DFT results

According to PET-OMat-S (machine-learned potential), YPb$_{3}$ in Pm$\bar{3}$m has a formation energy per atom of -0.3 eV/atom. In the lab, YPb3 (Pm-3m) shows a formation enthalpy of -112.1 kJ/mol (direct isoperibol calorimetry).

At the PBE level, CoNi3Si8 in R-3m (-0.5% biaxial strain in the (0001) plane) shows a length of lattice vector a of 3.806 angstrom, a unit-cell edge length c of 37.61 angstrom, a mass per unit volume of 4.854 g/cm3, an average nearest-neighbor distance ⟨d$_{NN}$⟩ of 2.318 angstrom, a shortest Si nearest-neighbour distance of 2.287 angstrom and a distance from silicon to the furthest atom in its first coordination sphere of 2.686 angstrom.